## zinc-blende GaAs in F-43m, As on Ga's site, charge +1, spin 1/2, about Td symmetry, nucleus: As with 3 Ga at 2.47 to 2.48 Å and 1 As at 2.54 Å, with the most spin, mean of 4 alike
PBEsol on HSE06 geometries results
remark: the isotropic part lacks core polarization; in a test radical the isotropic part was over 25% off the all-electron value
isotropic ⁷⁵As hyperfine coupling a: 121 MHz
axial ⁷⁵As hyperfine coupling b (A∥ = a + 2b): 46.0 MHz